Simulation summary

* Si(100)-2×1 fully covered by H-Si-Si-H dimers, one impact of a neutral 5 eV H atom, normal incidence at 0 K, aimed 0.1 Å off the highest Si, the path missing an H 1.4 Å above the top by 0.58 Å and a top-level Si by 0.10 Å: r2SCAN molecular dynamics (remark: the total energy wasn't well conserved; one trajectory, not a mean) greatest recoil energy of any of the slab's Si atoms 0.40 eV, greatest recoil energy of any of the slab's H atoms 2.67 eV